Q: What does HSE06 give for the point defect Se(N) (site 3 of 3) in alpha-triphosphorus pentanitride (space group C2/c, monoclinic) (1 in 30)?
A: The average of the 3 shortest interatomic distances from the doping site is 2.382 Å and the ΔV_atom/V_atom is 0.467 %.

Q: What does r2SCAN give for the point defect N(O) (next to 2 Ti and 1 W) in O4TiW (space group I-4m2, tetragonal) (5% N)?
A: The average of the 3 shortest interatomic distances from the doping site is 1.980 Å.

Q: What does r2SCAN give for the point defect O(B) in AlB2-type ytterbium diboride (1 in 36) (remark: doubtful: the result may have an error that comes from the set-up or the analysis)?
A: The average of the 3 shortest interatomic distances from the doping site is 2.128 Å.

Task: estimate the r²SCAN+rVV10 result for the point defect Li(C) in 3R graphite (carbon) (1 in 64) (remark: doubtful: the cell's symmetry or starting geometry may have kept it from a lower structure).
Answer: average of the 3 shortest interatomic distances from the doping site 2.064 Å

Q: What does r2SCAN give for the point defect As(Se) in CuIn2S2Se2 (space group C2, monoclinic) (1 in 10) (remark: doubtful: a label or description may not fit the structure that was computed)?
A: The average of the 3 shortest interatomic distances from the doping site is 2.560 Å.

Task: estimate the HSE06 result for the point defect C(S) in indium monosulfide (InS) (space group Pnnm, orthorhombic) (25% C).
Answer: average of the 3 shortest interatomic distances from the doping site 2.085 Å and ΔV_atom/V_atom 4.362 %

Task: estimate the r2SCAN result for the point defect S(Se) (3-fold site) in Sb5Se8 (space group F-43m, cubic) (1 in 32).
Answer: average of the 3 shortest interatomic distances from the doping site 2.623 Å

Q: What does HSE06 give for the point defect Ga(B) in B2CsO6Ta (space group Pmn2_1, orthorhombic) (25% Ga)?
A: The average of the 3 shortest interatomic distances from the doping site is 1.890 Å and the ΔV_atom/V_atom is -3.407 %.

Task: estimate the r2SCAN result for the point defect S(P) (next to 3 B) in BInP2 (space group R3m, rhombohedral) (6.25% S) (remark: doubtful: the result may have an error that comes from the set-up or the analysis).
Answer: average of the 3 shortest interatomic distances from the doping site 2.462 Å

Q: What does r2SCAN give for the point defect Br(Se) (next to 2 Mo and 1 W) in a sheet of MoS2Se2W (1 in 12) (remark: doubtful: the k-mesh, or the interpolation on it, may be too coarse)?
A: The average of the 3 shortest interatomic distances from the doping site is 2.630 Å.

Task: estimate the r2SCAN result for the point defect P(S) (next to 2 Mo and 1 Ta) in a sheet of MoS2Se2Ta (1 in 12) (remark: doubtful: a label or description may not fit the structure that was computed).
Answer: average of the 3 shortest interatomic distances from the doping site 2.378 Å

Task: estimate the r2SCAN result for the point defect Cl(S) in STeW (space group F-43m, cubic) (1 in 16).
Answer: average of the 3 shortest interatomic distances from the doping site 2.426 Å

Task: estimate the r2SCAN result for the point defect P(O) (site 2 of 4) in beta-copper(II) orthovanadate (1 in 16) (remark: not the ground state).
Answer: average of the 3 shortest interatomic distances from the doping site 1.797 Å and ΔV_atom/V_atom 4.051 %

Task: estimate the PBEsol result for the point defect Ca(Pb) (3-fold site) in lead(II,IV) oxide (Pb3O4) (space group P4_2/mbc, tetragonal) (1 in 12).
Answer: average of the 3 shortest interatomic distances from the doping site 2.319 Å and ΔV_atom/V_atom -9.821 %

Q: What does r2SCAN give for the point defect O(F) (site 1 of 3) in CaF5Pd (space group C2/c, monoclinic) (10% O) (remark: doubtful: the cells may be in different spin or electronic states, so their differences needn't come from the stated change)?
A: The average of the 3 shortest interatomic distances from the doping site is 2.082 Å and the ΔV_atom/V_atom is -9.259 %.

Task: estimate the r²SCAN+D3(BJ) result for the point defect I(S) (site 2 of 3) in Al3Ga5S3Se5 (space group P3m1, trigonal) (16.7% I).
Answer: average of the 3 shortest interatomic distances from the doping site 2.870 Å and ΔV_atom/V_atom 1.859 %

Q: What does r²SCAN+D3(BJ) give for the point defect As(P) in FOP (space group P2_1, monoclinic) (1 in 12) (remark: doubtful: two programs disagree under rVV10)?
A: The average of the 3 shortest interatomic distances from the doping site is 1.777 Å.

Q: What does r²SCAN+rVV10 give for the point defect Re(Te) (3-fold site) in As2GeTe4 (space group R-3m, rhombohedral) (1 in 16)?
A: The average of the 3 shortest interatomic distances from the doping site is 2.396 Å and the ΔV_atom/V_atom is -3.726 %.

Q: What does HSE06 give for the point defect Ge(O) (site 8 of 8) in beta-bismuth tantalate (1 in 16)?
A: The average of the 3 shortest interatomic distances from the doping site is 2.410 Å and the ΔV_atom/V_atom is 5.306 %.

Task: estimate the r²SCAN+D3(BJ) result for the point defect I(Te) (site 2 of 3) in 1T'-tantalum ditelluride (space group C2/m, monoclinic) (1 in 18).
Answer: average of the 3 shortest interatomic distances from the doping site 2.958 Å

Q: What does r²SCAN+rVV10 give for the point defect Pt(Ge) in alpha-germanium monoselenide (25% Pt)?
A: The average of the 3 shortest interatomic distances from the doping site is 2.443 Å and the ΔV_atom/V_atom is -7.001 %.

Q: What does r²SCAN+D3(BJ) give for the point defect Pb(Sb) in AsS3Sb (space group Pnma, orthorhombic) (1 in 8)?
A: The average of the 3 shortest interatomic distances from the doping site is 2.846 Å.

Q: What does r²SCAN+D3(BJ) give for the point defect Sb(Se) (site 3 of 7) in SSe7Sn3Ti (space group Pm, monoclinic) (1 in 14) (remark: doubtful: a label or description may not fit the structure that was computed)?
A: The average of the 3 shortest interatomic distances from the doping site is 2.624 Å.

Task: estimate the rVV10 result for the point defect Pb(Se) (site 2 of 2) in selenium(IV) oxide (SeO2) (space group Pmc2_1, orthorhombic) (25% Pb).
Answer: average of the 3 shortest interatomic distances from the doping site 2.186 Å and ΔV_atom/V_atom 4.210 %